Computed values

CuAgAl in P4/nmm | r2SCAN | volume: 14.6 Å3/atom
Ni13Ir2O16 in R-3m | r²SCAN+U | volume: 9.7 Å3/atom
BiP₅ in R3 | r2SCAN | volume: 25.5 Å3/atom
CrC₁₆S₇F₄₈ in Cm | r²SCAN+rVV10 | volume: 13.1 Å3/atom